Simulation summary

According to r2SCAN meta-GGA, the La-Ni-Pd-Sn compound La3NiPd2Sn3 (P-62m) has a real permittivity ε′ at 633 nm of 2.8 and an optical dielectric constant (imaginary part, 633 nm) of 20. At the HSE06 hybrid DFT level, BaThP2O8 (C2) shows a computed smallest direct gap of 7.23 eV, a computed electronic band gap E_g with SOC included of 7.16 eV and a computed lowest direct bandgap including spin-orbit interaction of 7.26 eV.